First-principles data

We ran DFT (PBEsol) on Zn$_3$SnSi$_2$O$_9$ [#5] and found that its mixing energy relative to ZnSiO$_3$ and ZnSnO$_3$ in the Amm2 structure is -6.410 meV/atom.